Q: What does GGA-PBEsol give for the band of the skeletal bend at SiH bonded to two N and O (mixed with the skeletal bend at N bonded to two C, Hf and Si; one mode per cell) at the reacting site after the step Hf-O-H* + SiH(NMe2)3 → Hf-O-SiH(NMe2)2* + HNMe2 (earlier: HfCl4 binds at O-H and loses Cl as HCl, then H2O replaces the grafted group's Cl with OH, releasing HCl (three times)) on α-cristobalite SiO2(101) with 4.9 single silanols per nm² (1.6 nm² cell) (remark: such values missed their lab check in r2SCAN+rVV10; the product may have lower forms)?
A: The harmonic vibrational frequency is 460 cm^-1.